Computed values

Mo$_{3}$Ru$_{5}$(11$\bar{2}$0) in P$\bar{6}$m2, #187 (film 6.8 angstroms in thickness) was studied in r²SCAN, where its mean distance to the nearest neighbour equals 2.570 Å, its distance between the film's outermost nuclei equals 5.378 Å and its shortest distance between two atoms equals 2.470 Å.
Within rVV10, a neutral Pd vacancy (5-fold site) in Pd5Sn7 in I4mm (36-atom cell, Sn-rich) (remark: doubtful: it includes the strain energy of another functional's geometry) is found to have a formation energy of -0.39 eV.
Within r²SCAN+rVV10, a neutral Zr vacancy (site 3 of 5) in Zr4InN in P2/m (24-atom cell, from the pure elements) (remark: doubtful: it includes the strain energy of another functional's geometry) is found to have a formation energy of 2.20 eV.
ordered Rb$_{0.25}$K$_{0.75}$InSbH in R3m, #160 was studied in r²SCAN (remark: doubtful), where its hole mass (harmonic mean over directions) equals 0.213 m_e.
Within PET-OMat-S (machine-learned potential), Ge on the Bi site in bismuth indate in R3c, #161 (1-in-8 replacement) is found to have a substitution energy of 0.93 eV.
Within BEEF-vdW, Ta$_{2}$Nb$_{2}$CrN$_{5}$ in I4mm, #107 (remark: not the ground state) is found to have a net magnetic moment of 0.29 μB/atom.
Within PBEsol, Ag on the W site in delta-tungsten mononitride (1-in-18 replacement) is found to have a substitution energy of 0.91 eV.
Within PBEsol, LaFe$_{2}$Si(11$\bar{2}$0) in R3m, #160 (film 3.9 angstroms in thickness) is found to have a density of states within about 0.2 eV of the Fermi level of 1.078 states/eV per atom, a spin polarisation near the Fermi level of -27.12 % and a largest spin moment on one atom of 1.872 μB.
Within HSE06, PtCu$_{3}$Zn(1 0 0) in C2/m, #12 (film 8.2 angstroms in thickness) is found to have a density of states within about 0.2 eV of the Fermi level of 0.228 states/eV per atom.
Within PBEsol+DMFT, Ti substituting for Hf (site 1 of 2) in Hf2ZrVSe8 in P2/m (1 in 4) is found to have a largest lasting moment of a d shell in the paramagnet of 1.204 μB and a largest instantaneous moment of a d shell of 2.068 μB.
Pb on the Mn site in CsCl-type NiMn (1-in-16 replacement) was studied in PBEsol, where its density of states within about 0.4 eV of the Fermi level equals 0.812 states/eV per atom, its spin polarisation near the Fermi level equals -37.61 %, its net spin moment of the cell equals 63.91 μB and its largest spin moment on one atom equals 3.482 μB.
The (010) surface of Y2Cu2O5 in C2/m (3.9 Å film) was studied in PBEsol, where its ionization energy equals 4.83 eV.
VNbO$_{4}$(1 1 0) in C2/c, #15 (film 8.8 angstroms in thickness) was studied in PBEsol, where its net magnetic moment equals 0.33 μB/atom.
Ti substituting for Y in Y3MoO6 in R-3 (8.33% Ti) was studied in PBEsol, where its net spin moment of the cell equals 11 μB and its largest spin moment on one atom equals 1.807 μB.
Within r²SCAN, neutral Si on the Ge site in ordered ZrTiGe$_{0.5}$Si$_{0.5}$ in P4mm, #99 (24-atom supercell) is found to have a density of states within about 0.4 eV of the Fermi level of 0.781 states/eV per atom.
Within HSE06, a neutral Zr vacancy (next to 12 Mn and 4 Zr) in Zr3Mn8Ga in P3m1 (36-atom cell) is found to have a density of states within about 0.4 eV of the Fermi level of 0.449 states/eV per atom and a spin polarisation near the Fermi level of -19.49 %.
Within PBEsol+DMFT, Ba$_{3}$Fe$_{3}$Si$_{2}$NbO$_{14}$ in P321, #150 (remark: not the ground state) is found to have a largest lasting moment of a d shell in the paramagnet of 4.679 μB and a largest instantaneous moment of a d shell of 4.709 μB.
Mg$_{3}$WN$_{3}$ in Cmcm, #63 was studied in r²SCAN, where its formation energy equals -0.77 eV/atom.
Within r²SCAN, RuCo4Al2Si3 in Amm2 is found to have a density of states within about 0.4 eV of the Fermi level of 0.223 states/eV per atom, a spin polarisation near the Fermi level of 47.69 % and a largest spin moment on one atom of 0.830 μB.
Ag at the Ru position (AgRu) in TaMoRu3Pt3 intermetallic in P-6m2 (1 of 9 replaced) was studied in SCAN+rVV10 (remark: doubtful: it includes the strain energy of another functional's geometry), where its substitution energy equals 1.34 eV.
Within r²SCAN, calcium metavanadate in C2/m, #12 is found to have a volume of 14.2 Å³/atom.
Br on the O site in HHgOF in P2$_{1}$2$_{1}$2$_{1}$, #19 (1-in-8 replacement) was studied in r²SCAN+rVV10, where its calculated widest gap near the Fermi level equals 1.069 eV and its calculated gap between filled and empty levels equals 0.000 eV.
Within AM05, RhNiSi2 in P4mm is found to have a density of states within about 0.4 eV of the Fermi level of 0.389 states/eV per atom.
α-tungsten diphosphide was studied in PBEsol+SOC, where its density of states within about 0.4 eV of the Fermi level equals 0.320 states/eV per atom.
Within HSE06, Ba$_{2}$Pt$_{2}$Al(10$\bar{1}$0) in R$\bar{3}$m, #166 (film 7.5 angstroms in thickness) is found to have a calculated band gap of 0.00 eV.
ScRuNiZn(1 1 0) in F$\bar{4}$3m, #216 (film 8.6 angstroms in thickness) was studied in BLYP (remark: doubtful: it includes the strain energy of another functional's geometry), where its surface energy equals 0.96 J/m2.
Within PBEsol, antimony(III) oxide(0 0 1) in Pccn, #56 (film 10.8 angstroms in thickness) is found to have an ionization energy of 5.35 eV.
A 2D sheet of HfNbSnS$_{6}$ in P312, #149 (thickness 1 layer) was studied in LDA, where its density of states within about 0.2 eV of the Fermi level equals 0.243 states/eV per atom.
A neutral Sc monovacancy (8-fold site) in Sc$_{3}$HfCo$_{4}$ in Pmmm, #47 (pure-element reservoirs, 32-atom supercell) was studied in WC (remark: doubtful: it includes the strain energy of another functional's geometry), where its formation energy equals 4.06 eV.
Within r²SCAN+D3(BJ)-ATM, Sr2TiRuO6 in Fm-3m is found to have a density of states within about 0.4 eV of the Fermi level of 0.204 states/eV per atom, a spin polarisation near the Fermi level of -96.73 % and a largest spin moment on one atom of 1.246 μB.
Pd$_{3}$In(0001) in P6$_{3}$/mmc, #194 (film 11.3 angstroms in thickness) was studied in r²SCAN+rVV10, where its surface energy equals 1.61 J/m2.
The (100) surface of Cs2MnF2Cl4 in I4/mmm (10.3 Å film) was studied in HSE06, where its calculated band gap equals 1.79 eV.